Calculated properties

A B_Ga-Be_i pair in GaN (charge 0, C1 but nearly Cs symmetry, local vibrational mode: the 12th highest of 13, in a phonon gap) was studied in r2SCAN (remark: its lab check passed, but had no case like this), where its Δω_harm (¹¹B→¹⁰B at defect B) equals 0.9 cm-1 and its change in harmonic vibrational frequency upon ¹⁵N labeling of one ¹⁴N located 1.43 Å from the B of the defect equals -4.7 cm-1.

Within r2SCAN+rVV10//rev-vdW-DF2, adsorbed CH3NCH splitting into adsorbed CH3N and CH on θ-CuAl2(101) (Al/Cu-terminated) (remark: not checked against measurements) is found to have a ΔE_rxn (species adsorbed separately) of -0.14 eV.

A Ga atom (bonded to 4 O at 1.80 to 1.91 Å) in a-In–Ga–Zn–O with cation ratio In:Ga:Zn = 1:3:2 (defect-free, quenched sample 8) was studied in LAK on r2SCAN geometries (remark: such values missed their lab check; a learned potential made the glass), where its ⁷¹Ga C_Q equals 21.4 MHz.

A Ga_In-Mo_In pair in bixbyite In2O3 [Ia-3] (charge +1, spin 1, on the In site with 6 O at a mean 2.18 Å and the In site with 6 O at a mean 2.19 Å, about C1 symmetry, nucleus: In with 6 O at 2.13 to 2.27 Å, 3.33 Å from the atom with the most spin) was studied in PBEsol on HSE06 geometries (remark: not a gapped ground state in this method), where its NQCC of ¹¹⁵In equals -112 MHz and its local spin population from Voronoi analysis equals 0.008 electrons.

An ordered monolayer of the phosphonic acid C6H7O3P (R-PO(OH)2 → RPO3H* + H*, R = phenyl, H* on a surface anion) on uncoated beta-Ga2O3(010) was studied in BEEF-vdW on rev-vdW-DF2 geometries (remark: not checked against measurements; the uncoated surface has a lower, rebuilt form; a small difference, which magnifies errors; at one density or more, protons moved, so the layer isn't quite the equation's product; at one density or more, includes a rearrangement of the surface), where its energy change per molecule added on taking the packing density from 1.46 to 2.91 per nm² (negative if energy is released) equals -2.9 eV and its energy change per molecule added on taking the packing density from 2.91 to 4.37 per nm² (negative if energy is released) equals -1.5 eV.

Within r2SCAN, a freestanding 1.79-nm-thick (001)-oriented thin film of PtSi [Pnma] (24 atomic layers, both faces Si-terminated and cut 0.66 Å above the next Pt layer) is found to have a relaxed interlayer spacing d_1,2 (layers numbered from the top) of 0.882 Å, a relaxed interlayer spacing d_2,3 (layers numbered from the top) of 0.409 Å and a relaxed interlayer spacing d_3,4 (layers numbered from the top) of 0.583 Å.

The band of the symmetric Ge-Si stretch of SiH2 bonded to two Ge (one mode per cell) at the reacting site before the step SiH2* → SiH* + H* (bridging neighbouring atoms of two dimers in one row (Ge and Ge)) on otherwise clean Si(001)-2×1 (2.4 nm² cell) was studied in rev-vdW-DF2, where its average length of the stretching bonds equals 2.465 Å.

Mg impurity replacing Hf at the 180° DW on (100) in the polar o-phase (Pca2_1) of Hf0.5Zr0.5O2 (with the tetragonal pattern reversed and the polar layers in register, cations ordered in planes that alternate along c, charge -2, defect at (0, 0, 0) of the non-polar parent's cell, one defect per 51 Å² of wall, wall moving with oxygen crossing the cation plane) was studied in LDA on r2SCAN+rVV10 geometries (remark: not checked against measurements; the wall slides freely from some places; uncorrected for its images' field, which can attract the wall), where its overall migration barrier of the domain wall past the defect in the easier direction equals 0.436 eV and its largest overall uphill energy for the domain wall to get past the defect, harder of the two directions equals 0.526 eV.

Within LAK on r2SCAN geometries, an O atom (bonded to 1 Ga and 2 Zn; 3.54 Å from the defect) at interstitial H (charge -1; as a hydroxyl; nearest metals Zn at 2.5 Å, Zn at 2.5 Å, Zn at 2.6 Å, Zn at 2.6 Å and Zn at 2.9 Å) in amorphous gallium-zinc oxide (1:5 Ga:Zn) (remark: such values missed their lab check; a learned potential made the glass; it may ionize in a larger cell; metals trap two of the electrons, and in HSE06 such forms are almost never as stable as charge +1; includes a lasting rearrangement of the glass) is found to have an oxygen-17 quadrupolar coupling C_Q of 5.03 MHz.

An O atom (bonded to 4 In; 2.46 Å from the defect) at interstitial H (charge +1; as a hydroxyl; nearest metals In at 2.6 Å, Zn at 2.6 Å, In at 2.7 Å, In at 2.7 Å and In at 3.0 Å) in amorphous indium-zinc oxide (2:1 In:Zn) was studied in r2SCAN (remark: not checked against measurements; a learned potential made the glass; includes a lasting rearrangement of the glass; without the cell's charged background, about 0.2 eV higher per unit of positive charge; with the core hole its sign may differ), where its initial-state oxygen 1s core-electron binding energy minus its mean value in the film without defects equals 0.05 eV and its initial-state oxygen 1s core-electron binding energy minus that of the same atom without the defect equals -0.04 eV.

Within r2SCAN ΔSCF, an O atom (neighbours Zn at 1.95 Å (which has 4 O), Zn at 1.96 Å (4 O), In at 2.09 Å (5 O), Zn at 2.14 Å (4 O)) in amorphous indium-zinc oxide (1:2 In:Zn) (defect-free, quenched sample 7) (remark: not checked against measurements; a learned potential made the glass) is found to have an O 1s core-level shift (CLS) from the mean O binding energy in the pristine film of 0.28 eV.

I_Te in CdTe (charge +1, atom: Te with 4 Cd at 2.79 to 2.86 Å, 4.7 Å from the defect) was studied in r2SCAN, where its Te Bader charge q (ground state) equals -0.59 e and its Bader charge difference Δq of Te (defective minus pristine crystal) equals 0.01 e.

Within optB88-vdW//rev-vdW-DF2, the surface reaction PtF6* + H* ⟶ PtF5* + HF* on the Pt(111) slab (remark: this method puts whole depositions too far uphill) is found to have a ΔE_rxn (species adsorbed separately) of -0.78 eV.

Within optB88-vdW//rev-vdW-DF2, the surface reaction Si2H6(ads) → SiH3SiH2(ads) + H(ads) on Co/Si-terminated CoSi(100) initially covered with CO at 3.4 per nm² (1.17 nm² cell) (remark: the same calculation in rev-vdW-DF2 missed its lab check on clean surfaces' barriers; it may split as it lands; no saddle was found on the path) is found to have an energy barrier of the proposed pathway from the adsorbed reactant of 0.04 eV.

A Zr_Y-V_Y pair in cubic Y2O3 (charge -2, on the Y site with 6 O at 2.28 Å and the Y site with 6 O at 2.25 to 2.33 Å, atom: Zr with 6 O at 1.99 to 2.29 Å, part of the defect) was studied in PBEsol ΔSCF on r2SCAN geometries (remark: such values missed their lab check, which had only other elements), where its Zr 3d binding energy minus that of zirconium substituting for yttrium in charge state +1 equals -1.04 eV.

a free-standing (010) film of 6 cation layers cut from polar orthorhombic (Pca21) Hf0.5Zr0.5O2 (polar axis c, Hf and Zr in alternate planes, 2×1 cell, bare, doped with 1 Ti for Hf per 53 Å² cell, dopants in the middle layers) was studied in r2SCAN+rVV10 (remark: not checked against measurements; the k-mesh can miss a band edge), where its IE (higher-E_vac face) equals 8.12 eV, its IP (surface with the lower vacuum level) equals 7.92 eV, its EA (higher-vacuum-level surface) equals 4.90 eV, its lower-vacuum-level-side electron affinity equals 4.70 eV and its calculated band-gap energy (counting any surface states) equals 3.2 eV.